Computed values

Compound	System	Theory	Remark	Result
reaction ScCp2Cl* → ScCpCl* + (Cp)* on Sc/Si-terminated ScSi(010) (axes c < a < b)	-	harmonic transition-state theory on r²SCAN+rVV10//rev-vdW-DF2	the same calculation in rev-vdW-DF2 missed its lab check on barriers; DFT didn't follow the whole path	log10 of the forward rate constant in s⁻¹ at 200 °C 9.7; log10 of the forward rate constant in s⁻¹ at 300 °C 10.3; log10 of the forward rate constant in s⁻¹ at 400 °C 10.8; base-10 logarithm of the per-site reverse rate constant in s⁻¹ at 300 °C and unit coverages 9.1; log10 of the reactive sticking coefficient at 300 °C 0.0
Ni(CH₂CHCH₂)(CH₂CHCH)(ads) → Ni(CH₂CHCH₂)(ads) + CH₂CHCH(ads) on Ni₂Al₃(101̄1) with Al termination	-	harmonic transition-state theory on rev-vdW-DF2	this method missed its lab check on barriers; the saddle has no imaginary mode on a rigid slab; the barrier may be far too high, as the path may not begin at the reactant's lowest pose	log10 of the forward rate constant in s⁻¹ at 200 °C 8.8; log10 of the forward rate constant in s⁻¹ at 300 °C 9.7; log10 of the forward rate constant in s⁻¹ at 400 °C 10.3; base-10 logarithm of the per-site reverse rate constant in s⁻¹ at 300 °C and unit coverages 8.5
dissociation of adsorbed CH₂CHCH₂ into adsorbed CH₂CHCH and adsorbed H on Ni-terminated δ-Ni₂Si(100), axes ordered b < a < c, at a SiCl precoverage of 5.7 nm⁻²	simulation cell of 1.05 nm² in the surface plane	harmonic transition-state theory on optB88-vdW//rev-vdW-DF2	the same calculation in rev-vdW-DF2 missed its lab check on clean surfaces' barriers; the layer rearranges into a higher form than its reference, and a lower one may exist	log10 of the forward rate constant in s⁻¹ at 200 °C -1.2; log10 of the forward rate constant in s⁻¹ at 300 °C 1.3; log10 of the forward rate constant in s⁻¹ at 400 °C 3.1; base-10 logarithm of the per-site reverse rate constant in s⁻¹ at 300 °C and unit coverages 5.0
HCOOH(ads) → HCO(ads) + OH(ads) on Cp-precovered Rh(111) (1.9 (Cp) per nm²)	simulation cell of 1.57 nm² in the surface plane	harmonic transition-state theory on optB88-vdW//rev-vdW-DF2	the same calculation in rev-vdW-DF2 missed its lab check on clean surfaces' barriers; an adsorbed state may be short-lived	log10 of the forward rate constant in s⁻¹ at 200 °C 8.9; log10 of the forward rate constant in s⁻¹ at 300 °C 9.5; log10 of the forward rate constant in s⁻¹ at 400 °C 9.8
CHCCHC(a) → CCHCC(a) + H(a) on RuAl(110)-Al/Ru	-	harmonic transition-state theory on rev-vdW-DF2	this method missed its lab check on barriers	log10 of the forward rate constant in s⁻¹ at 200 °C 6.6; log10 of the forward rate constant in s⁻¹ at 300 °C 7.8; log10 of the forward rate constant in s⁻¹ at 400 °C 8.6; base-10 logarithm of the per-site reverse rate constant in s⁻¹ at 300 °C and unit coverages 6.8
the reaction HCOOH* → HCOO* + H* on Mo(110) precovered with 2.7 N(CH3)2 per nm²	1.12 nm² cell	harmonic transition-state theory on r²SCAN+rVV10//rev-vdW-DF2	the same calculation in rev-vdW-DF2 missed its lab check on clean surfaces' barriers	log10 of the forward rate constant in s⁻¹ at 200 °C 11.0; log10 of the forward rate constant in s⁻¹ at 300 °C 11.4; log10 of the forward rate constant in s⁻¹ at 400 °C 11.6; base-10 logarithm of the per-site reverse rate constant in s⁻¹ at 300 °C and unit coverages -2.9
formation of SiHI₂* and H* from SiH₂I₂* on the Co/Si-terminated CoSi(100) slab with Cl preadsorbed at an areal density of 8.5 nm⁻²	simulation cell of 1.17 nm² in the surface plane	harmonic transition-state theory on r²SCAN+rVV10//rev-vdW-DF2	the same calculation in rev-vdW-DF2 missed its lab check on clean surfaces' barriers; the surface itself rearranges; it may split as it lands; the layer rearranges into a higher form than its reference, and a lower one may exist; the slab's lower magnetic state isn't used	log10 of the forward rate constant in s⁻¹ at 200 °C -4.2; log10 of the forward rate constant in s⁻¹ at 300 °C -1.3; log10 of the forward rate constant in s⁻¹ at 400 °C 0.7
surface reaction MoBr₃(a) → MoBr₂(a) + Br(a) on the Si termination of Mo₃Si(110) in the presence of 17.7 preadsorbed Si atoms per nm²	simulation cell of 1.35 nm² in the surface plane	harmonic transition-state theory on RPBE//rev-vdW-DF2	the surface itself rearranges; an adsorbed state may be short-lived; the search may have missed a lower arrangement of the layer	log10 of the forward rate constant in s⁻¹ at 200 °C 12.1; log10 of the forward rate constant in s⁻¹ at 300 °C 12.1; log10 of the forward rate constant in s⁻¹ at 400 °C 12.1
elementary step Al(N(CH₃)₂)(C5H5)* -> Al(N(CH₃)₂)* + C5H5* over Al-terminated NiAl(100)	-	harmonic transition-state theory on r²SCAN+rVV10//rev-vdW-DF2	the same calculation in rev-vdW-DF2 missed its lab check on barriers; an adsorbate's ring lies on the surface, and has nearly left its metal; the saddle is mainly another motion than the bond's breaking	log10 of the forward rate constant in s⁻¹ at 200 °C 1.7; log10 of the forward rate constant in s⁻¹ at 300 °C 3.9; log10 of the forward rate constant in s⁻¹ at 400 °C 5.4
reaction Al(N(CH3)2)(Cp)* → Al(Cp)* + N(CH3)2* on Al/Cu-terminated η2-CuAl(001) (axes b < c < a)	-	harmonic transition-state theory on rev-vdW-DF2	this method missed its lab check on barriers; no saddle was found on the path	log10 of the forward rate constant in s⁻¹ at 200 °C 6.4; log10 of the forward rate constant in s⁻¹ at 300 °C 7.9; log10 of the forward rate constant in s⁻¹ at 400 °C 9.0; base-10 logarithm of the per-site reverse rate constant in s⁻¹ at 300 °C and unit coverages 12.0
elementary step Al(CH₃)₂Br* → Al(CH₃)Br* + CH₃* on the Al-terminated D0₂₃-ZrAl₃(110) slab	-	harmonic transition-state theory on RPBE//rev-vdW-DF2	no saddle, as the path falls straight to the products	log10 of the forward rate constant in s⁻¹ at 200 °C 13.0; log10 of the forward rate constant in s⁻¹ at 300 °C 13.1; log10 of the forward rate constant in s⁻¹ at 400 °C 13.1; base-10 logarithm of the per-site reverse rate constant in s⁻¹ at 300 °C and unit coverages 10.2; log10 of the reactive sticking coefficient at 300 °C -0.2
reaction IrO(MeCp)* → IrO* + (MeCp)* on Ir(111)	-	harmonic transition-state theory on RPBE//rev-vdW-DF2	an adsorbate's ring lies on the surface, and has nearly left its metal; the path may rise further; only an estimate, as no saddle converged	log10 of the forward rate constant in s⁻¹ at 200 °C 7.8; log10 of the forward rate constant in s⁻¹ at 300 °C 8.9; log10 of the forward rate constant in s⁻¹ at 400 °C 9.8
reaction TaCp2N* → TaCpN* + (Cp)* on N-terminated ε-TaN(10-11)	-	harmonic transition-state theory on r²SCAN+rVV10//rev-vdW-DF2	the same calculation in rev-vdW-DF2 missed its lab check on barriers; an adsorbate's ring lies on the surface, and has nearly left its metal	log10 of the forward rate constant in s⁻¹ at 200 °C 10.2; log10 of the forward rate constant in s⁻¹ at 300 °C 10.7; log10 of the forward rate constant in s⁻¹ at 400 °C 11.1
the reaction Ni(CO)4* → Ni(CO)3* + CO* on Ni/Si-terminated NiSi(111) precovered with 4.3 I per nm²	1.16 nm² cell	harmonic transition-state theory on RPBE//rev-vdW-DF2	may be too fast, as any rise to the separated fragments isn't counted; the reactant is unbound in this method, so this means little	log10 of the forward rate constant in s⁻¹ at 200 °C -11.9; log10 of the forward rate constant in s⁻¹ at 300 °C -8.3; log10 of the forward rate constant in s⁻¹ at 400 °C -5.7
the reaction SiHI3* → SiHI2* + I* on Mo/Si-terminated tetragonal MoSi2(110)	-	harmonic transition-state theory on rev-vdW-DF2	this method missed its lab check on barriers; it probably has a faster way to split; further bonds break past the saddle	log10 of the forward rate constant in s⁻¹ at 200 °C 9.3; log10 of the forward rate constant in s⁻¹ at 300 °C 9.9; log10 of the forward rate constant in s⁻¹ at 400 °C 10.3; base-10 logarithm of the per-site reverse rate constant in s⁻¹ at 300 °C and unit coverages 4.0; log10 of the reactive sticking coefficient at 300 °C 0.0
Rh(CH₂CHCH₂)(CO)₂* → Rh(CH₂CHCH₂)(CO)* + CO* step on a mixed Al/Rh-terminated RhAl(110) slab carrying 4.0 co-adsorbed Al(CH₃) per nm²	simulation cell of 1.01 nm² in the surface plane	harmonic transition-state theory on rev-vdW-DF2	this method missed its lab check on clean surfaces' barriers; an adsorbed state may be short-lived	log10 of the forward rate constant in s⁻¹ at 200 °C 12.0; log10 of the forward rate constant in s⁻¹ at 300 °C 12.1; log10 of the forward rate constant in s⁻¹ at 400 °C 12.3
the reaction Ti(N(CH3)2)(NH3)(Cp)* → Ti(N(CH3)2)(Cp)* + NH3* on N/Ti-terminated TiN(100)	-	harmonic transition-state theory on optB88-vdW//rev-vdW-DF2	the same calculation in rev-vdW-DF2 missed its lab check on barriers	log10 of the forward rate constant in s⁻¹ at 200 °C 12.4; log10 of the forward rate constant in s⁻¹ at 300 °C 12.4; log10 of the forward rate constant in s⁻¹ at 400 °C 12.5; base-10 logarithm of the per-site reverse rate constant in s⁻¹ at 300 °C and unit coverages 7.8
reaction Ru(cod)(CO)3* → Ru(CO)3* + cod* on Ru(0001) precovered with 7.5 NH per nm²	1.59 nm² cell, cod: 1,5-cyclooctadiene	harmonic transition-state theory on optB88-vdW//rev-vdW-DF2	the same calculation in rev-vdW-DF2 missed its lab check on clean surfaces' barriers; it may split as it lands; the layer has a lower arrangement that the search missed; only an estimate, as no saddle converged; may be too fast, as any rise to the separated fragments isn't counted	log10 of the forward rate constant in s⁻¹ at 200 °C -6.5; log10 of the forward rate constant in s⁻¹ at 300 °C -2.6; log10 of the forward rate constant in s⁻¹ at 400 °C 0.2
scission of surface-bound CH₃NCH into surface-bound CH₃N and CH on the Co/Si termination of CoSi₂(110)	-	harmonic transition-state theory on r²SCAN+rVV10//rev-vdW-DF2	the same calculation in rev-vdW-DF2 missed its lab check on barriers	log10 of the forward rate constant in s⁻¹ at 200 °C 2.2; log10 of the forward rate constant in s⁻¹ at 300 °C 4.0; log10 of the forward rate constant in s⁻¹ at 400 °C 5.2; base-10 logarithm of the per-site reverse rate constant in s⁻¹ at 300 °C and unit coverages -2.8
reaction Al(CH3CH(CH2)CH3)3* → Al(CH3CH(CH2)CH3)2* + CH3CH(CH2)CH3* on Al-terminated θ-CuAl2(001) precovered with 1.6 Me-amd per nm²	1.83 nm² cell, Me-amd: N,N'-dimethylacetamidinate	harmonic transition-state theory on r²SCAN+rVV10//rev-vdW-DF2	the same calculation in rev-vdW-DF2 missed its lab check on clean surfaces' barriers; may be too fast, as any rise to the separated fragments isn't counted	log10 of the forward rate constant in s⁻¹ at 200 °C 10.6; log10 of the forward rate constant in s⁻¹ at 300 °C 10.8; log10 of the forward rate constant in s⁻¹ at 400 °C 11.0; log10 γ (reaction probability per gas-phase collision with the surface, no blocking by the layer, 300 °C) 0.0
reaction Si2Cl6* → 2 SiCl3* on Si-terminated IrSi(011) (axes b < a < c) precovered with 7.6 Si per nm²	simulation cell of 1.57 nm² in the surface plane	harmonic transition-state theory on RPBE//rev-vdW-DF2	only an estimate, as no saddle converged; may be too fast, as any rise to the separated fragments isn't counted; the reactant is unbound in this method, so this means little	log10 of the forward rate constant in s⁻¹ at 200 °C -1.2; log10 of the forward rate constant in s⁻¹ at 300 °C 1.3; log10 of the forward rate constant in s⁻¹ at 400 °C 3.0
reaction HfCp2(NH)Cl* → HfCp2Cl* + NH* on Hf/N-terminated HfN(100)	-	harmonic transition-state theory on RPBE//rev-vdW-DF2	a lower path, on which other bonds change too, may exist; the barrier may be too low, as DFT didn't follow the whole path; the barrier may be far too high, as the path may not begin at the reactant's lowest pose	log10 of the forward rate constant in s⁻¹ at 200 °C -5.2; log10 of the forward rate constant in s⁻¹ at 300 °C -2.1; log10 of the forward rate constant in s⁻¹ at 400 °C 0.1; base-10 logarithm of the per-site reverse rate constant in s⁻¹ at 300 °C and unit coverages 6.5
TiCl₄* + SiI₃* → TiCl₃* + SiClI₃* on Ti₅Si₃(0001) (Si/Ti termination)	-	harmonic transition-state theory on r²SCAN+rVV10//rev-vdW-DF2	the same calculation in rev-vdW-DF2 missed its lab check on barriers; run without spin, with rev-vdW-DF2's change with spin added; the program warned about an electronic state; close to its periodic image, so may depend on the cell's size; a much lower path may exist; the path's real top is probably higher; only an estimate, as no saddle converged	log10 of the forward rate coefficient in s⁻¹ per surface site at 200 °C, for unit coverages of the reactants -13.8; log10 of the forward rate coefficient in s⁻¹ per surface site at 300 °C, for unit coverages of the reactants -9.2; log10 of the forward rate coefficient in s⁻¹ per surface site at 400 °C, for unit coverages of the reactants -5.9
reaction Al(C2H5)* → Al* + C2H5* on Al-terminated Al3Ti(110) precovered with 10.7 C per nm²	simulation cell of 1.4 nm² in the surface plane	harmonic transition-state theory on RPBE//rev-vdW-DF2	the surface itself rearranges; the layer has a lower arrangement that the search missed; may include a further rebuilding of the surface	log10 of the forward rate constant in s⁻¹ at 200 °C 4.1; log10 of the forward rate constant in s⁻¹ at 300 °C 5.5; log10 of the forward rate constant in s⁻¹ at 400 °C 6.5